First-principles data

Ti2Ag [I4/mmm], (101) surface, 14.1 Å film by HISS (remark: doubtful: it includes the strain energy of another functional's geometry) → specific surface energy 2.15 J/m²
Hg₃SSe₂ [Cc], (010) surface, 6.4 Å slab by HSEsol (remark: doubtful: it includes the strain energy of another functional's geometry) → specific surface energy 0.26 J/m²
SnCo₃Ta₂ [P6₃/mmc], (10-10) surface, 8.6 Å slab by r²SCAN → specific surface energy 2.92 J/m²
bct Sn [I4/mmm], (001) surface, 11.8 Å slab by SevenNet-l3i5 (machine-learned potential) → specific surface energy 0.22 J/m²; vs experiment: Sn (I41/amd): mean surface energy 0.685 J/m² (solid-vapour, at the melting point)